Within LDA on r2SCAN+rVV10 geometries, a freestanding (111)-oriented cubic Fm-3m HfO2 thin film with a thickness of 5 cation layers (with 4 H2O taken up on each face per 44 Å² cell) (remark: not checked against measurements; the film left that phase as it relaxed, and what it became depends on the search) is found to have an energy relative to the bulk monoclinic (P21/c) phase and free H2O at 0 K of -69.9 meV per cation.

an M-phase (P21/c) Hf0.5Zr0.5O2 (-111) film with 6 layers of metal ions and vacuum on both sides (Hf and Zr in alternate planes, with 2 H2O taken up on each face per 44 Å² cell) was studied in PBEsol on r2SCAN+rVV10 geometries (remark: not checked against measurements), where its energy relative to the bulk monoclinic (P21/c) phase and free H2O at 0 K equals 38.3 meV per cation.